We ran LC-ωPBE-D3(BJ)/SMD//B3LYP-D4 on the aqueous cleavage of the Si-O bond of Si(OH)3-OAs(OH)2 (a cluster model of arsenic-doped oxide) by two HF (with 3 extra water molecules treated explicitly, 1 mol L⁻¹ preassembled etchant, via an associative pathway) (remark: this method missed its lab check) and found that its Gibbs energy ΔG of the post-reactive complex relative to the reactants at infinite separation (25 °C) is 4.3 kJ/mol.

We ran ωB97M-V/SMD//B3LYP-D4 with 12 explicit outer waters on aqueous [TiF₃(OH)₂]⁻ + e⁻ = [TiF₃(OH)₂]²⁻ (remark: the method's mean absolute error on like measurements is 0.19 V) and found that its standard electrode potential relative to the standard hydrogen electrode (SHE) is -0.75 V.